First-principles data

Formula	Symmetry	System	Functional	Remark	Result
wurtzite Al₀.₆₇Sc₀.₃₃N(0001) film sandwiched between two Mo(110) electrodes under short-circuit boundary conditions	-	8 cation planes thick, ordered alloy with zigzag chains of the rarer cation, bcc Mo strained to fit the film, abrupt single-domain model, with Al in place of the metal of the electrode's first plane at its top interface, polarized away from the top interface, at the interface that the polarization points toward	r2SCAN+rVV10	not checked against measurements; an electrode reconstructed	N_contacts/A for Sc(film)–Mo(electrode) 18.1 per nm²; d_min(Sc_film–Mo_electrode) 2.78 Å; average length of interfacial contacts between Sc atoms of the film and Mo atoms of the electrode 3.49 Å
monoclinic P21/c ZrO₂ with 6.25% cation-site Lu doping and 1.56% of O sites vacant for charge compensation	-	+2% biaxial strain relative to the polar phase's (001) plane, lowest-energy orientation for this phase, one Zr₃₀Lu₂O₆₃ SQS cell	r²SCAN	not checked against measurements	energy relative to the polar o-phase (Pca2_1) film -75.6 meV per formula unit
reaction Rh(EtCp)(cod)* → Rh(EtCp)* + cod* on Rh(211) precovered with 7.9 O per nm²	-	1.78 nm² cell, cod: 1,5-cyclooctadiene	optB88-vdW//rev-vdW-DF2	the same calculation in rev-vdW-DF2 missed its lab check on clean surfaces' barriers; the layer rearranges into a higher form than its reference, and a lower one may exist; DFT didn't follow the whole path	ETS − EIS, with the adsorbed reactant as initial state 1.64 eV; apparent activation barrier, referenced to the gas-phase reactant -0.20 eV
ZnInGaO₄	R3m, #160	sodium at the gallium position (Na(Ga)), ordered model, q = -2, n_def = 1×10²⁰ cm⁻³, without phonon-carrier scattering	PBEsol (partly with r2SCAN force constants) + T-matrix and Boltzmann transport	the same calculation in r2SCAN missed its lab check on dopants that give free carriers; the real, disordered material conducts heat much less well	average inverse relaxation time for phonon-defect scattering at 1.5 THz (mass term only) 0.24 ns⁻¹
reaction Al(CH3CH(CH2)CH3)2(MeCp)* → Al(CH3CH(CH2)CH3)(MeCp)* + CH3CH(CH2)CH3* on Al-terminated D023-ZrAl3(110)	-	-	rev-vdW-DF2	this method puts whole depositions too far uphill	reaction energy at infinite separation of the adsorbed species -0.56 eV
Cl diffusion along the coincidence interface of Cu(111) with bcc Ta(110)	-	14:10 lattice match, 10.2° rotation, strains of 3.1% and -2.7% in Ta	GGA-PBEsol	the same calculation in r2SCAN missed its lab check; an idealized interface	energy change on segregation from the lowest-energy site in bulk Cu (negative if energetically favourable) -1.28 eV
monoclinic ZrO2	P21/c	Cu on Zr's site, net spin 3 μB at charge +2 and 2 μB at charge +1	DD-r2SCAN + one-dimensional multiphonon theory with HSE06 coupling	the same atoms are lower as another defect; the spin is unsure; the host also self-traps holes; from an extrapolated curve; such values missed their lab check badly, and real capture can be far faster	direct nonradiative multiphonon hole capture cross section at room temperature, initial charge state +1 9.8e-17 cm²
zinc-blende GaAs	F4̄3m, #216	complex of carbon at the arsenic position and a missing arsenic atom (C(As)–V(As)), charge -1, spin 1/2, about C1 symmetry, nucleus: Ga with 4 As at 2.45 to 2.46 Å, 4.14 Å from the atom with the most spin	HSE	this charge is never the stable one; the isotropic part lacks core polarization	smallest-magnitude principal value of the ⁶⁹Ga hyperfine tensor 140 MHz; intermediate-magnitude principal value of the ⁶⁹Ga hyperfine tensor 143 MHz; gallium-69 hyperfine parameter along the principal axis of strongest coupling 160 MHz
amorphous Ga-Zn mixed oxide with a molar Ga-to-Zn ratio of 1:2	-	Ga atom (with a share of the trapped electrons; neighbours O at 1.86, 1.92 and 1.96 Å; nearest metal Ga at 2.48 Å; 1.73 Å from the defect) at an O vacancy (charge 0; the missing O was bonded to 3 Ga; nearest metals Ga at 1.4 Å, Ga at 1.7 Å, Ga at 2.4 Å, Zn at 3.4 Å and Zn at 3.7 Å)	r²SCAN	not checked against measurements; a learned potential made the glass; includes a lasting rearrangement of the glass; with the core hole its sign may differ	ΔEB(Ga 1s, initial state) with respect to the pristine-film Ga average 0.29 eV; initial-state gallium 1s core-electron binding energy minus that of the same atom without the defect 0.06 eV
gas-phase ligand exchange between GeH₂Cl₂ and BH₃ to form GeH₃Cl and BH₂Cl	-	-	ωB97X-D3(BJ)	-	entropy of activation at 298 K and 1 bar (singlet pathway, from separated reactants) -140.0 J/(mol K); ZPE correction to the singlet barrier height measured from the isolated reactants 12.1 kJ mol⁻¹
α-quartz SiO₂	P3₂21, #154	complex of carbon at the silicon position and hafnium at the silicon position (C(Si)–Hf(Si)), global-minimum configuration found for each charge state	r²SCAN	not checked against measurements	ΔV_rel (q = +1, EF = EV) 14.3 Å^3; defect relaxation volume in charge state +1 at EF = E_CBM 29.2 Å^3
substrate-free (011̄1) slab of 6 cation planes cut from hexagonal La₂O₃ (space group P-3m1)	-	hkl for a 3.9 × 3.9 × 6.1 Å cell, 2×1 in-plane cell, +3 HF per face per 55 Å²	r2SCAN on r2SCAN+rVV10 geometries	not checked against measurements	surface energy per unit area (mean of both faces, relative to the crystal and free HF at 0 K) -1.07 J/m^2; ΔE with bulk hexagonal (P-3m1) and free HF at 0 K as references -305.5 meV per cation; ΔE per adsorbed HF with respect to the clean film (negative when adsorption is favored) -2.077 eV
amorphous Ga-Zn oxide (Ga:Zn = 2:1)	-	Zn atom (bonded to 4 O; 2.59 Å from the defect) at interstitial H (charge -1; as a hydroxyl; nearest metals Ga at 2.4 Å, Zn at 2.5 Å, Zn at 2.6 Å, Zn at 2.6 Å and Ga at 2.7 Å)	r²SCAN	such values missed their lab check; a learned potential made the glass; metals trap two of the electrons; includes a lasting rearrangement of the glass	⁶⁷Zn quadrupolar coupling constant C_Q -15.7 MHz; EFG asymmetry parameter η 0.77
amorphous indium tin zinc oxide (In:Sn:Zn = 4:1:1 in atomic ratio) with interstitial hydrogen	-	simulation cell of 150 atoms, sample ID 6, Fermi level at the conduction band bottom, energies vs. ½H₂	HSE	a learned potential made the glass; not checked against measurements	defect formation energy at the lowest-energy site, q = +1 -1.63 eV; minimum E_form over sites (q = -1, non-hydride structures omitted at q = -1) 1.41 eV; lowest formation energy over all sites for a hydroxyl next to two trapped electrons at charge -1 0.38 eV
MgCl₂ surface with (101̄4) orientation	-	ligand transfer Cl* + Hdmae → dmae* + HCl (dmae = 2-dimethylaminoethoxide), which hands dmae to a top Mg atom (originally bonded to 5 Cl), periodic surface cell, 1.56 nm² in area	transition-state theory on ωB97M-V//r2SCAN+rVV10	r2SCAN+rVV10 missed its lab check on barriers; a lower path may exist	log10 of the unimolecular rate constant in s⁻¹ at 150 °C, adsorbed state to transition state -3.8; log10 of the unimolecular rate constant in s⁻¹ at 250 °C, adsorbed state to transition state -0.6; log10 of the unimolecular rate constant in s⁻¹ at 350 °C, adsorbed state to transition state 1.5
bare cubic TaN(100), distorted	-	I atom (bonded to Si, and to Ta of the surface; one of 2 alike) of intact adsorbed SiH2I2, coverage 0.65 per nm²	r2SCAN ΔSCF on r2SCAN+rVV10 geometries	its lab check passed, but had no case like this; the thin slab distorts; the surface is metastable, as it has a lower form; the slab is probably too thin, so it may be 0.4 eV off; at best metastable, as a reacted form is lower	I 3d5/2 binding energy (referenced to the Fermi level, calibrated to one measured line) 620.40 eV
tetragonal rutile SnO₂	-	chromium at the tin position (Cr(Sn)), spin magnetic moments of 2 and 1 μB in charge states +2 and +1, respectively	DD-r2SCAN	the spin is unsure; such barriers missed their lab check, and real ones can be far lower	Marcus barrier for electron capture in charge state +2 0.59 eV; classical activation energy for hole capture at charge +1, from the CC diagram 0.02 eV; Marcus barrier for hole capture in charge state +1 0.02 eV
gas-phase ligand exchange between TaH₂I₃ and BH₃ to form TaH₃I₂ and BH₂I	-	-	ωB97M-V//ωB97X-D3(BJ)	not checked against measurements	reaction enthalpy ΔHr (298 K) 71.2 kJ mol⁻¹; Gibbs free energy of reaction at 100 °C and 1 bar 57.3 kJ mol⁻¹; Gibbs free energy of reaction at 200 °C and 1 bar 53.0 kJ mol⁻¹; Gibbs free energy of reaction at 300 °C and 1 bar 48.6 kJ mol⁻¹; Gibbs free energy of reaction at 400 °C and 1 bar 44.0 kJ mol⁻¹
gas-phase ligand exchange between WO₂Cl₂ and Al(C₂H₅)₃ to form WO₂(C₂H₅)Cl and Al(C₂H₅)₂Cl	-	-	PBE0-D3(BJ)//ωB97X-D3(BJ)	not checked against measurements	reaction enthalpy ΔHr (298 K) -66.3 kJ mol⁻¹
WN	Pm3̄m, #221	Feᵢ migration	optB86b-vdW on r2SCAN geometries	-	magnetic moment of Fe at the transition state 0 μB
reaction MoCl₅(gas) + 5/2 CH₃OH(gas) ⟶ Mo(solid) + 5/2 HCHO(gas) + 5 HCl(gas)	-	-	RPBE//rev-vdW-DF2	this method missed its lab check, putting depositions too far uphill	electronic energy of reaction 3.19 eV; Gibbs reaction energy at 200 °C, all gases at 1 bar each 0.04 eV; Gibbs reaction energy at 300 °C, all gases at 1 bar each -0.48 eV; Gibbs reaction energy at 400 °C, all gases at 1 bar each -0.99 eV
gas-phase addition step W((CH₃)₃CN)2(N(CH₃)₂)2 + NH₃ → W((CH₃)₃CNH)((CH₃)₃CN)(N(CH₃)₂)2(NH₂)	-	-	ωB97X-D3(BJ)	-	internuclear distance R(H-N) of the ruptured bond in the reaction product 3.84 Å; H–N Mayer bond order in the product (broken bond) 0.00; d(W–N) of the new bond in the product 1.98 Å; W–N Mayer bond order in the product (new bond) 1.23; d(H–N) of the new bond in the product 1.01 Å; H–N Mayer bond order in the product (new bond) 0.92
reaction of F⁻ with the Si(SiH₃)₃–Br cluster model of halogen-etched Si that breaks the Si–Br bond in water	-	extra explicit waters: 2, etchant: 1 M, mechanism: associative	r2SCAN-D4/SMD//B3LYP-D4	this method missed its lab check; rough, as its top isn't a saddle	Gibbs free energy barrier at 25 °C (largest rise from the reactants or any preceding minimum) 27.5 kJ mol⁻¹; base-10 logarithm of the per-bond Eyring rate in s⁻¹ at 25 °C and an etchant concentration of 1 mol L⁻¹ 8.0
an SnS-type monolayer of Si2STe (Si and S above, Si and Te below)	-	uniform polarization reversal at fixed lattice, s is the path length over all atoms	r2SCAN+rVV10	not checked against measurements; the gap closes away from the polar form, so it's sensitive to the k-mesh	relative energy at path length s = 5.2 Å (initial state taken as zero) 0.0 meV per 4-atom cell
interstitial H near the β-Ga₂O₃(010)/a-SiO₂ interface	-	depth of 3.4 Å in amorphous SiO₂ from interface 1, 1 O neighbor(s) in charge state +1, 1 Si neighbor(s) in charge state -1	r²SCAN	one site in one model; one charge is only metastable; its depth differs with its charge; the same calculation in HSE06 missed its lab check	(+1/0) CTL referenced to the VBM of β-Ga₂O₃ 4.88 eV; (+1/-1) CTL referenced to the VBM of β-Ga₂O₃ 3.29 eV
Si3Ge (P-4m2) with As on 0.521% of the Si sites (1.9×10²⁰ cm⁻³)	-	ordered alloy, periodic array of neutral dopants, site beside 2 Si and 2 Ge, at the undoped r2SCAN lattice, site symmetry mm2, no spin-orbit coupling	r²SCAN	not checked against measurements; another form is close in energy, and other methods may prefer it; the sampled k-points may miss some valleys	Fermi level position with respect to the conduction band edge (EF − Ec) 0.220 eV
bare buckled-dimer Ge(100)-p(2×2) + O (1.6 nm⁻²)	-	recoil ejection of Ge from the surface, Ge launched straight out along the surface normal, 3×Ge-Ge + 2×Ge-O bonds, 0.82 Å under the highest atom, A = 1.28 nm², T = 0 K	PBEsol on r2SCAN geometries	the same calculation in r2SCAN missed its lab check on differences between elements' cohesive energies	unrelaxed binding energy of Ge (cost of removal as a neutral atom, all atoms fixed) 7.86 eV
the aqueous cleavage of the Zr-N bond of ZrF3-NH2 (a cluster model of the oxidised surface of a nitride of Zr) by acid hydrolysis with H3O⁺	-	3 further explicit waters, etchant at 1 mol/L, hydrolysis	ωB97M-V/C-PCM//B3LYP-D4	this method missed its lab check; includes the metal's uptake of water; the metal may hold too few waters	Gibbs energy change ΔG for forming the prereaction complex from the separated reactants at 25 °C -183.3 kJ mol⁻¹; TS Gibbs energy relative to the separated reactants at 25 °C (Zr-N breaks, H transfers) -145.5 kJ mol⁻¹; ΔGPC relative to isolated reactants (T = 25 °C) -202.5 kJ mol⁻¹
SiHCl₂ adsorbate on Si-terminated Mo₃Si(110) bearing 7.4 Br atoms nm⁻²	-	slab area 1.35 × 10⁻¹⁴ cm² per cell	rev-vdW-DF2	an adsorbed state may be short-lived	q_ads (Bader) -0.28 e; adsorption-induced work function change 0.32 eV; highest unscaled harmonic adsorbate frequency ω_max 2173 cm⁻¹
ferroelectric LiTaO₃	-	erbium at the tantalum position (Er(Ta))	r2SCAN with HSE06 band edges	a further charge may be stable	maximum stable charge state, q_max 2 e; q_min (lowest stable charge state) -2 e
amorphous HfO2 on monolayer WSe2	-	W atom (bonded to 5 Se at 2.48 to 2.53 Å and 1 W at 3.14 Å; 2.6 Å from the defect's centre; 3.1 Å into the monolayer WSe2 from the other interface) at a Se vacancy (charge -2; 1.6 Å into the monolayer WSe2 from the interface) in a stack	HSE06 ΔSCF on HSE06+D3(BJ) geometries	atoms' shifts narrowly missed their lab check; one small model of the interface	W 4f binding energy shift with respect to the same atom without the defect -1.37 eV
transition state for the abstraction channel leading to GeCl₃ + GeH₃Cl in the gas-phase reaction of GeCl₄ with GeH₃	-	S = 1/2 pathway	ωB97X-D3(BJ)	-	imaginary-mode wavenumber (magnitude) 350 cm⁻¹; interatomic distance of the additional Ge···Ge contact between the reactants 4.83 Å; Ge–Ge Mayer bond order (additional bond between the reactants) 0.13; sum of Hirshfeld atomic charges Σq over the fragment from reactant 1 -0.12 e; spin density summed over the first reactant's atoms 0.47